PBE gives Cr6CSb2N (space group Fm-3m) a shear modulus of 63 GPa and a Young's modulus of 167 GPa.